Computed values

[r2SCAN meta-GGA] monoclinic Ca₂LaYGa₂O₈(12-1) slab in #11: ionization potential (IP) = 5.71 eV
[the study of adsorption in HSE06+D4 (starting from r2SCAN's structures)] hexagonal PtIn(0001) slab in #191: ΔE_H* (HSE06+D4) = -0.70 eV
[r2SCAN meta-GGA] orthorhombic WIr₂ in #57: charge-current spin polarization Pj (majority spin positive) = 0.00 %, minimum plasma energy ħω_p over all directions = 2.70 eV, plasma frequency maximized over polarization directions = 3.59 eV, resistivity–mean free path product = 18.5 10⁻¹⁶ Ω m², resistivity × electron MFP, best axis = 13.6 10⁻¹⁶ Ω m², resistivity–mean free path product along the least favorable axis = 24.7 10⁻¹⁶ Ω m²
[r2SCAN+rVV10] monoclinic BS(001) slab in #12: surface energy σ = 0.15 J/m^2
[r2SCAN+rVV10] cubic HgZn₃Se₄ in #215: magnetic moment per atom = 0.00 μB/atom
[r2SCAN meta-GGA] trigonal La₁₃Nd₆O₂₈ in #164: V/N = 16.2 Å3/atom
[r2SCAN meta-GGA] orthorhombic GaAl₄N₅ in #36: magnetic moment per atom = 0.00 μB/atom
[r2SCAN meta-GGA] trigonal MnNi₂In₂(01-12) slab in #164: workfunction = 4.52 eV
[r2SCAN meta-GGA] La2NdCuAl2O9 in P-3c1: mass density = 6.84 g/cm3, energy above the convex hull of competing phases = 37 meV atom⁻¹
[HSE06 hybrid DFT] corundum-type Mg4Ta2O9 in P-3c1: computed bandgap energy = 5.98 eV
[r2SCAN meta-GGA] orthorhombic Gd₃SiO₅N in #36: V/N = 13.6 Å3/atom
[B3LYP] PtAu18Al18S35 in P3m1: V/N = 20.4 Å3/atom